Calculated properties

Formula	Symmetry	Theory	Remark	Result
PdSnSe3	C2/m	r2SCAN+rVV10	-	V/N 26.5 Å3/atom
Sr12Co10O27	P1	r2SCAN+U	-	V/N 13.3 Å3/atom
ScAlCO	P63mc	perturbation theory (r2SCAN)	-	AMSET input high-frequency relative permittivity 7.0
Th3N4	R-3m	HSE06	-	calculated minimum direct band gap 2.86 eV
InP	-	AMSET without the carriers' screening of phonons (r2SCAN's bands fitted to HSE06's, with spin-orbit coupling)	-	ratio of POP to total scattering rate for holes in the pristine crystal at T = 600 K 90 %; AMSET p-type PF_best/PF_worst at 600 K and the optimal doping for the best axis 1.0; (S²σ)_max for hole doping along the highest-PF axis (AMSET, T = 600 K) 40.0 μW/(cm K²); p-type conductivity at p = 10¹⁹ cm⁻³ and 600 K (AMSET) 61 S/cm; hole drift mobility μ computed using AMSET at a carrier density of 10¹⁹ cm⁻³ and 600 K 38 cm2/V·s
BaSrHfSnO6	F-43m	r2SCAN+rVV10	-	calculated energy band gap 4.95 eV
Ba3Yb2O5Te	P4/mmm	r2SCAN	-	density 7.10 g/cc; energy above the convex hull of competing phases 0 meV/atom; cohesive energy of the solid 5.42 eV per atom
CsCuO2	Cmcm	HSE06	-	calculated minimum direct band gap 3.34 eV; calculated SOC-corrected band gap 3.07 eV; density 4.29 g/cc; energy above the convex hull of competing phases -32 meV/atom
Pd5CuIn2	P4/mmm	revTPSS	-	calculated energy band gap 0.00 eV
Zn5In2S8	I-4m2	strained cells' stresses (r2SCAN)	-	longitudinal modulus used as AMSET input 95 GPa
Cs4P2Se9	C2/c	Boltzmann equation in r2SCAN+rVV10	-	relative coherence contribution to the lattice thermal conductivity at 300 K (BTE, r2SCAN) 40.70 %; anisotropy factor κ_lat(max)/κ_lat(min) at T = 300 K from the BTE with the r2SCAN meta-GGA 1.44; κ_lat along the lowest-conductivity axis (T = 300 K, BTE, r²SCAN) 0.28 W m⁻¹ K⁻¹; ⟨Γ/ω⟩ (phonon BTE, r2SCAN, 300 K) 5.41 %; r2SCAN BTE lattice thermal conductivity at 300 K, averaged over x, y and z 0.32 W m⁻¹ K⁻¹
AgZn2GaS4	I-4	r2SCAN+rVV10	-	G 27 GPa; elastic modulus 73 GPa
TlThF5	P21/c	r2SCAN+rVV10	-	bulk modulus K 54 GPa
Ca7Ge3P2	Cmmm	Meep, on r2SCAN	-	wire-grid polarisation extinction ratio for 193 nm light 7.8 dB; transmission of the wire grid at 193 nm 21 %
Ti3Pt	Pm-3n	r2SCAN	the magnetic order is undecided	total magnetic moment per atom 0.12 μ_B/atom
Th2Hg3Sn3	Pmmm	the bands' velocities (r2SCAN, with PBEsol's spin-orbit correction)	-	Drude plasma frequency calculated with r2SCAN 4.72 eV